Formula & Space group & Method & Sizes of the largest moments within atomic spheres (Fe) [μB] \\
\hline
Mg$_3$FeO$_4$ & Fmmm & HSE06 & 3.44 \\